| Crystal | System | Method | Remark | Coverage-induced change in adsorption energy from the clean surface (positive if weaker) [eV] |
|---|---|---|---|---|
| OH* on hfac-precovered Rh(211) (1.7 hfac/nm²) | 1.78 nm² cell, hfac: hexafluoroacetylacetonate | optB88-vdW//rev-vdW-DF2 | the same calculation in rev-vdW-DF2 missed its lab check on clean surfaces; the layer has a lower arrangement that the search missed; the search may have missed a lower arrangement of the layer; the clean surface's cell may differ in width | -0.03 |
| H2 adsorbed on Ru(0001) precovered with 2.9 PF3 per nm² | 1.02 nm² cell | RPBE//rev-vdW-DF2 | the same calculation in rev-vdW-DF2 missed its lab check on clean surfaces; it may split as it lands | 0.00 |
| HCl adsorbed on Mo(321) precovered with 7.2 Cl per nm² | 1.11 nm² cell | optB88-vdW//rev-vdW-DF2 | the same calculation in rev-vdW-DF2 missed its lab check on clean surfaces; an adsorbed state may be short-lived; it binds differently on the clean surface | 0.13 |